1. C9H10CuN6O [P-1, triclinic]: r2SCAN+rVV10 VB effective density of states at 300 K 7.4e+20 cm^-3, separation of the two highest valence bands in the VBM spin channel 0.01 eV, energy distance to the opposite-spin VBM 0.21 eV
2. Fe1 P1 Ta4 [P4/mcc, tetragonal]: DFT-r2SCAN ⟨q_Bader⟩(Ta) 0.67 e, ⟨q_Bader⟩(Fe) -1.22 e, ⟨q_Bader⟩(P) -1.47 e
3. C14H10CuN2O8 [P-1, triclinic]: r2SCAN+rVV10 magnetic moment at the Cu site 0.67 μB
4. Ag5In4 [P-1]: DFT-r2SCAN imaginary part of the interband dielectric function at 3 eV 6.7, imaginary part of the interband dielectric function at 5 eV 2.8
5. Li1 Mn1 Sb1 [P4/nmm, tetragonal]: r2SCAN shifted to the HSE06 gap ordinary index no at 589 nm (E ⊥ c) 3.93, index of refraction for c-polarized light (589 nm) 3.62
6. Ag3CrBr2Cl6 [C2/m]: r2SCAN+U average volume per atom 23.9 Å³ per atom
7. C28H30N4O14S2 [P-1, triclinic]: r2SCAN+rVV10 nearest-neighbour O–S distance 1.46 angstrom
8. As4 Co3 Cr1 [Pm, monoclinic]: DFT-r2SCAN logarithmic volume derivative of the magnetic moment 2.16, K 113 GPa